HCOO adsorbed on Mo(110) precovered with 1.7 (CH3)3CN per nm², 1.75 nm² cell / rev-vdW-DF2 / shortest bond from adsorbate O to surface Mo: 2.15 Å / shortest bond from adsorbate C to surface Mo: 2.23 Å / longest O-C bond length within the adsorbate: 1.38 Å / C-H bond length within the adsorbate: 1.10 Å